Simulation summary

* Pd2CuAl3 in P4/mmm: PBEsol ρλ figure of merit for c-axis transport 14.31 10⁻¹⁶ Ω m²
* InAu in #141: HSE06 wavenumber of the lowest-lying optical phonon at the Brillouin zone centre (negative if imaginary) 35.54 cm-1
* LiYSe2 in #164: LDA hole effective mass (harmonic mean over directions) 0.395 m_0
* ordered Zn0.25Hg0.75Se0.25Te0.75 in #160: optB88-vdW (remark: doubtful: it includes the strain energy of another functional's geometry) E_form -0.17 eV atom⁻¹
* PbGeTe4 in #97, -0.5% (001) biaxial strain: HSE06 wavenumber of the lowest-lying optical phonon at the Brillouin zone centre (negative if imaginary) -106.8 cm-1
* Na2Ni2PdSe4 in C2/m: PBEsol isotropic shear modulus μ (Hill approximation) 9.04 GPa, E_VRH 24.65 GPa, ω_max(Γ) of the simulation cell 309.9 cm-1, energy relative to the composition-weighted average of Na2Pd3Se4 and Na2Ni3Se4 in their Fmmm forms -1.462 meV per atom, VRH Poisson's ratio 0.363, longitudinal wave velocity of the polycrystalline aggregate 2.827 km/s
* PtIrCaSi2 in #119: LDA N(E) within ~0.2 eV of EF 0.357 states/eV per atom
* HfAg2Cs2SeS3 in #1: EV93 electron effective mass 0.42 m_0
* Ca4ClF7 in #6: PET-MAD-S 1.6 (machine-learned potential) average volume per atom 15.3 Å3/atom
* V2Ba3O8 in #166, -1.5% strain applied along the [1-100] axis: r2SCAN+D3(BJ)-ATM+SOC strain-induced change in total energy 0.959 meV per atom, longitudinal stress in uniaxial tension (+) or compression (−) -1.306 GPa
* InPS2Se2 in C2: PBEsol electron effective mass 0.87 m_0
* RbCrS2 in R3m, -2% biaxial strain in the (10-10) plane: PBEsol0 wavenumber of the lowest-lying optical phonon at the Brillouin zone centre (negative if imaginary) 95.32 cm-1
* SnTe in #186: r2SCAN+rVV10+SOC N(E) within ~0.2 eV of EF 0.062 states/eV per atom
* CsHPo in #38: PET-MAD-S 1.6 (machine-learned potential) average volume per atom 37.5 Å3/atom
* Hf2CSb in #194: r2SCAN E_form -0.86 eV atom⁻¹
* ordered In0.5Al0.5BAs2 in #25, using the InAlB2P4 cell parameters: AM05 theoretical band gap Eg 0.18 eV